First-principles data

scalar-relativistic PBE0 run on free pair of neutral krypton and silver atoms, lowest-energy state found, separate α and β spatial orbitals (remark: unlike r2SCAN's) finished: excess of α over β electrons at an interatomic distance of 0.4 Å = 3
TASK on r2SCAN geometries run on In2O3 (Ia-3) doped on In sites at an atomic ratio Zr/(Zr + In) = 6.25% (1.9×10²¹ cm⁻³), periodic supercell, dopant charge state q = 0, site next to 6 O, undoped r2SCAN cell parameters, site point group 2, SOC not included (remark: not checked against measurements; another form is close in energy, and other methods may prefer it) finished: mean energy of the Zr d level in the conduction band relative to the VBM = 6.09 eV, E_min − E_VBM for the Zr d level in the conduction band = 5.32 eV, top of the Zr d states in the conduction band, measured from the valence band maximum = 6.76 eV, electron occupancy of the resonant Zr d level in the CB = 0.0 %, percentage zirconium character of the resonant Zr d level in the conduction band = 53 %
transition-state theory on r2SCAN+rVV10 with RPBE's prefactor run on single Ru adatom on Co(0001) with 0.25 ML Au substituted into the top layer (remark: not checked against measurements; the added element's arrangement is assumed) finished: surface-diffusion hop rate per path, lowest-barrier direction, 25 °C = 0.32 s⁻¹, surface-diffusion hop rate per path, lowest-barrier direction, 100 °C = 130 s⁻¹, surface-diffusion hop rate per path, lowest-barrier direction, 250 °C = 110000 s⁻¹, surface-diffusion hop rate per path, lowest-barrier direction, 400 °C = 5e+06 s⁻¹
LAK + Boltzmann transport with a constant relaxation time run on anti-rutile Ti2N, DFT-r2SCAN optimised crystal structure (remark: the same calculation in r2SCAN missed its lab check on Hall coefficients for a constant mean free path; so anisotropic that a polycrystal's value can lie far from the mean) finished: ordinary low-field Hall coefficient R_H for B ∥ a at 295 K (negative for electrons) = -2.75 ×10⁻¹⁰ m³/C, initial slope dρ_H/dB of the ordinary Hall resistivity at 295 K for B ∥ c (negative if electron-like) = 14.7 ×10⁻¹⁰ m³/C, low-field ordinary Hall constant at 295 K, averaged over field directions (positive if hole-like) = 3.07 ×10⁻¹⁰ m³/C
r²SCAN run on InGaZnO4 (amorphous, quench rate = 270 K/ps), Ga atom (bonded to 4 O; 3.91 Å from the defect) at an O vacancy holding one H (charge -1; as H on metal; the missing O was bonded to 2 In, 1 Ga and 1 Zn; nearest metals Ga at 1.8 Å, Zn at 1.9 Å, In at 2.3 Å, In at 3.5 Å and In at 3.6 Å) (remark: not checked against measurements; a learned potential made the glass; metals trap two of the electrons, and in HSE06 such forms are almost never as stable as charge +1; includes a lasting rearrangement of the glass; without the cell's charged background, about 0.2 eV higher per unit of positive charge; with the core hole its sign may differ) finished: initial-state contribution to the Ga 1s binding energy shift from the average over Ga atoms in the defect-free film = -0.24 eV, initial-state Ga 1s core-level binding energy shift relative to the same atom in the defect-free structure = -0.21 eV
HSE06 ΔSCF run on SiO2 on the polar faces of Al0.25Ga0.75N, Si atom (bonded to 4 O at 1.59 to 1.64 Å; 6.0 Å into the amorphous SiO2 from the interface at the N face (000-1) of Al0.25Ga0.75N) in a stack (remark: atoms' shifts narrowly missed their lab check; one small model of the interface; the frozen core made Si's shifts 12% too large in test molecules) finished: silicon 2p binding energy minus its average over the interior of the amorphous SiO2 layer = -0.14 eV
ωB97M-V/SMD//B3LYP-D4 run on first transition state (TS1) for aqueous Sc-N scission in the ScN model cluster Sc(OH)2(H2O)-NHSc(OH)2(H2O) by HF in the presence of H3O⁺, 3 further explicit waters, etchant at 1 mol/L, its parts already together, a path on which the metal first binds the new group; at this point: Sc-F forms finished: Sc–N(leaving group) Wiberg bond index = 0.47, net atomic charge of the scandium centre from intrinsic atomic orbitals = 1.44 e, charge of the departing N atom in the intrinsic atomic orbital basis = -1.01 e, forming-bond Sc–F Wiberg index = 0.08
rev-vdW-DF2 run on breakdown of MoO2(CH3)Br already adsorbed on molybdenum (110) into MoO2Br* and CH3* (remark: this method puts whole depositions too far uphill) finished: reaction energy at infinite separation of the adsorbed species = -0.28 eV
r²SCAN run on β-Ga2O3:Ce (C2/m, [Ce] = 9.5×10²⁰ cm⁻³, on 2.5% of Ga sites), dopants: neutral and periodic, site neighbors: 6 O, lattice: undoped r2SCAN, SOC: off (remark: the same calculation in HSE06 missed its lab check; dopant states pin the Fermi level, so the carrier count is an estimate) finished: band-filling shift of the absorption edge for as many electrons in the rigid bands of the dopant-free host = 0.536 eV, rigid-band electron optical effective mass of the undoped host at equal carrier density = 0.339 m_e, unscreened plasma energy of the undoped host in the rigid-band approximation at the same electron concentration = 1.08 eV
r2SCAN with semicore states run on In-Zn-O in the amorphous phase (In:Zn at. ratio 5:1), O atom (bonded to 4 In at 2.09 to 2.40 Å) (the higher in coupling of 2 such), no defects, quench #2 (remark: such values missed their lab check; a learned potential made the glass) finished: NQCC C_Q for ¹⁷O = 4.70 MHz
r²SCAN run on interstitial O in a non-crystalline In-Ga-Zn mixed oxide (In:Ga:Zn = 1:2:1 by moles of metal), site that forms a peroxide in charge state 0, with one O bonded to Ga at 1.91 and 2.11 Å and the other to Ga at 1.95 Å and Zn at 2.03 Å (remark: a learned potential made the glass; not checked against measurements, and a related check on crystals missed; a single hole may be bound too weakly; one site in one model; includes a lasting rearrangement of the glass) finished: (-/0) level's depth below the conduction band minimum = 0.49 eV, (2-/-) level's depth below the conduction band minimum = 1.10 eV, (-/0) level relative to the valence band maximum = 1.00 eV, (2-/-) level relative to the valence band maximum = 0.39 eV
HSE06 on r2SCAN+rVV10 geometries run on rock-salt Al0.67Sc0.33N doped with 12.5 at.% Y (cation basis), cell and ions relaxed to zero stress, single Al26Sc16Y6N48 SQS cell (remark: not checked against measurements) finished: VBM position with the wurtzite VBM as zero, anion-aligned = 1.10 eV, CBM relative to wurtzite CBM (aligned at the anions) = -1.16 eV